Simulation summary

SiHF3 (space group No. 12)
functional: hybrid DFT (HSE06)
calculated least direct gap: 9.97 eV

Mg3P2 (space group P-3m1)
functional: hybrid DFT (HSE06)
calculated least direct gap: 2.67 eV
measured: Mg3P2 (Ia-3): band gap 1.6 eV (approximate value)

TlAgSe (space group Pnma)
functional: hybrid DFT (HSE06)
calculated least direct gap: 1.20 eV

AgAsSe2 (space group P21/c)
functional: DFT (r2SCAN)
calculated least direct gap: 1.21 eV
measured: AgAsSe2 (rocksalt (B1), Fm-3m): band gap 0.9 eV

BiCl3 (space group P-1)
functional: hybrid DFT (HSE06)
calculated least direct gap: 4.23 eV

Sb2Te2S (space group No. 166)
functional: hybrid DFT (HSE06)
calculated least direct gap: 0.50 eV

TlBaCuS3 (space group Cmcm)
functional: hybrid DFT (HSE06)
calculated least direct gap: 0.34 eV

InCl (space group No. 62)
functional: hybrid DFT (HSE06)
calculated least direct gap: 2.31 eV